Computed values

DD-RSH-CAM gives a ruthenium-for-zinc substitution in B4 ZnO a distance from the Ru atom to its nearest neighbour, O (charge +3) of 1.76 Å, a displacement of the Ru atom from the lattice site (charge +3) of 0.31 Å, a distance from the Ru atom to its nearest neighbour, O (charge +2) of 1.85 Å, a displacement of the Ru atom from the lattice site (charge +2) of 0.31 Å, a distance from the Ru atom to its nearest neighbour, O (charge +1) of 1.96 Å and a displacement of the Ru atom from the lattice site (charge +1) of 0.38 Å.